Cd3Ga3Sb3Se2S (Cm, monoclinic) by mBEEF (remark: doubtful: it includes the strain energy of another functional's geometry) -> enthalpy of mixing ΔH_mix from the R3m end members CdGaSbSe and CdGaSbS 1.072 meV/atom